* Bi4Ta2O11 in P-1: r2SCAN meta-GGA bulk over shear modulus 1.81, longitudinal sound speed 4.06 km/s, transverse sound speed 2.29 km/s, mean sound speed 2.55 km/s, Debye temperature 311 K, minimum lattice thermal conductivity 0.81 W/(m K)
* Cr2SnTeO8 in Cmmm: r²SCAN+U bulk over shear modulus 1.91, longitudinal sound speed 7.75 km/s, transverse sound speed 4.31 km/s, mean sound speed 4.80 km/s, Debye temperature 645 K, minimum lattice thermal conductivity 1.9 W/(m K)